First-principles data

SiCl4 adsorbed on fluorinated monoclinic HfO2(001), with 7.6 bridging F per nm², coverage 0.95 per nm², intact / r2SCAN+rVV10 (remark: one of several forms of this termination; the surface is metastable, as it has a lower form; at best metastable, as a reacted form is lower in r2SCAN+rVV10) / shortest Cl-Hf bond length between adsorbate and surface: 3.00 angstrom / largest change in Si–Cl bond distance upon adsorption: 0.035 angstrom